formula & symmetry & system & theory & result & measured \\
\hline
K2MgSnTe4 & I-42m & - & r²SCAN's bands fitted to HSE06's (with spin-orbit coupling) & HSE06+SOC band gap of the bands used 1.47 eV & - \\
Sr2InF7 & P21/c & (102) surface & r2SCAN meta-GGA & VBM depth below vacuum 8.56 eV & - \\
La2Ag5Cd5 & Pmmm & - & r2SCAN meta-GGA & bulk modulus 74 GPa & - \\
Ni2NbGa & P63/mmc & (20-23) surface & r2SCAN meta-GGA & surface energy per unit area 2.49 J/m^2 & - \\
AgZnGaTe3 & Cm & - & perturbation theory (r²SCAN) & electronic contribution to the dielectric constant as entered in AMSET 9.5 & - \\
PbSe3 & P21/m & - & r²SCAN+rVV10 & bulk modulus 20 GPa & - \\
AgSnF6 & P-1 & - & HSEsol & calculated energy band gap 2.87 eV & - \\
coloradoite (HgTe) & - & (1 0 0) surface plane & DFT (PBEsol) & VBM depth below vacuum 4.89 eV & HgTe (F-43m): ionisation energy = 5.5 eV (photoelectric threshold) \\
CuHg2GaSe4 & I-42m & - & r²SCAN+rVV10 & ΔH_f -0.38 eV atom⁻¹ & - \\
Mg2ZnTe3 & Cmc21 & temperature: 300 & Boltzmann equation in r²SCAN & BTE-calculated mean phonon thermal conductivity κ_ph at 300 K using the r²SCAN functional 9.70 W/(m·K); lattice thermal conductivity along the least conductive direction at 300 K (r2SCAN) 8.72 W/(m·K); anisotropy factor κ_lat(max)/κ_lat(min) at T = 300 K from the BTE with the r2SCAN meta-GGA 1.24; mean ratio of phonon line width to phonon frequency at 300 K (DFT-BTE, r2SCAN) 1.02 %; off-diagonal fraction κ_OD/κ_L at 300 K (BTE, r2SCAN) 0.83 % & - \\
Mg3Ga2S6 & R-3m & - & r2SCAN meta-GGA & ΔH_f -1.29 eV atom⁻¹ & - \\
Ga2V4O9 & P-3c1 & - & r²SCAN+rVV10 & shear modulus G 96 GPa; Young's modulus of elasticity 253 GPa & - \\
Lu3NiRhIn4 & P-6 & - & r²SCAN+rVV10 & bulk modulus 94 GPa & - \\
β-GaO(OH) & Pmn21 & - & r²SCAN's bands fitted to HSE06's (with spin-orbit coupling) & HSE06+SOC band gap of the bands used 5.30 eV & - \\
PrTc4Si2 & Cmmm & - & r2SCAN meta-GGA & E_p,mid/E_p,max of the three principal plasma energies 0.92; solar absorptance of a flat surface 46 %; visible light transmittance of a film 10 nm thick 20 %; localized surface plasmon resonance quality factor −ε_1/ε_2 at 633 nm 0.00; reflectivity R(λ = 633 nm) 50 %; absolute reflectance anisotropy between polarizations at 633 nm 9 points & - \\
CaHf3N4 & C2/m & - & r2SCAN meta-GGA & magnetic moment per atom 0.00 μ_B/atom & - \\
Zr5Ni4Al & P4/m & - & r2SCAN meta-GGA & density ρ 7.01 g/cc; formation energy with respect to competing phases 15 meV/atom; cohesive energy 5.53 eV atom⁻¹; D(E_F) 0.59 per eV per atom & - \\
Zr6BI12 & R-3 & - & r²SCAN+rVV10 & shear modulus G 18 GPa; Young's modulus of elasticity 42 GPa & - \\
Ga4GeSb2Se & I-4 & - & G₀W₀@r²SCAN & one-shot GW gap E_g to which the spectrum is adjusted 0.78 eV; calculated G0W0 band gap 0.78 eV & - \\
KZnAs & P-6m2 & - & r2SCAN meta-GGA & density ρ 3.76 g/cc; formation energy with respect to competing phases 9 meV/atom; cohesive energy 2.33 eV atom⁻¹ & - \\
Zn3In2Te6 & R3 & - & r2SCAN meta-GGA & density ρ 5.57 g/cc; formation energy with respect to competing phases 19 meV/atom; cohesive energy 2.59 eV atom⁻¹ & - \\
In3AsSe3 & Cm & - & r²SCAN+rVV10 & bulk modulus 33 GPa & - \\
Rb2NaMoCl6 & Fm-3m & - & HSE06 hybrid DFT & magnetic moment per atom 0.00 μ_B/atom & - \\
LiIn2PS2 & I-4m2 & - & r²SCAN+rVV10 & magnetic moment per atom 0.00 μ_B/atom & - \\
Ca6ZrO8 & Fm-3m & - & HSE06 hybrid DFT & κ_L along a at 600 K (HSE06, BTE) 3.52 W/(m·K); lattice thermal conductivity along the b axis at 600 K from the Boltzmann transport equation with HSE06 3.52 W/(m·K); κ_L along c at 600 K (HSE06, phonon BTE) 3.52 W/(m·K); thermal-conductivity-weighted median phonon mean free path at 600 K from HSE06 BTE calculations 21.7 nm; orientation-averaged phonon thermal conductivity at 600 K excluding phonon-isotope scattering (BTE with the HSE06 hybrid functional) 3.53 W/(m·K); fraction of the scattering of heat-carrying phonons arising from four-phonon (4ph) processes in an HSE06 Boltzmann transport calculation at 600 K 9.0 % & - \\
Tl2Ir2O7 & Fd-3m & (110) surface & r2SCAN meta-GGA & surface energy per unit area 1.38 J/m^2 & - \\
MnCo4Ga5 & P4/mmm & - & r2SCAN meta-GGA & bulk modulus 154 GPa & - \\
Na2ZnGeO4 & Pc & - & r2SCAN meta-GGA & maximum thickness-shear electromechanical coupling coefficient k² 22.8 %; highest e31,f of a substrate-clamped film 1.13 C/m²; max. harvester FoM e31,f²/ε 19.0 GPa & - \\
Hf4CdC3 & P63/mmc & - & r²SCAN, harmonic & maximum phonon frequency (r2SCAN) 679 cm^-1; lowest wavenumber of the cell-doubling phonons calculated with r2SCAN (negative if imaginary) 17 cm^-1; upper-to-lower edge frequency ratio of the lowest phonon band gap (r2SCAN, 1 if no gap) 2; volumetric heat capacity at 298 K in the harmonic approximation (r2SCAN) 2.217 MJ/(m³·K) & - \\
GaSiO3 & C2/c & - & r²SCAN+rVV10 & density ρ 4.38 g/cc; formation energy with respect to competing phases 178 meV/atom; cohesive energy 5.65 eV atom⁻¹ & - \\
ZnTe & - & - & r2SCAN meta-GGA & density ρ 5.61 g/cc; formation energy with respect to competing phases -402 meV/atom; cohesive energy 2.44 eV atom⁻¹ & density = 5.636 g/cm³ (300 K), cohesive energy = 2.28 eV per atom (heats of formation) \\
ZrCu3Si2 & C2/m & - & r²SCAN+rVV10 & bulk modulus 155 GPa & - \\